DFT results

We ran MACE-MPA-0 (machine-learned potential) on FeIr<sub>2</sub>Zn in P4/mmm, tetragonal (remark: not the ground state; without LO-TO splitting) and found that its highest zone-center phonon is 237 cm⁻¹.
When ReFe in Pmma, orthorhombic is calculated with PET-OMat-S (machine-learned potential) (remark: without LO-TO splitting), the highest zone-center phonon is 246 cm⁻¹.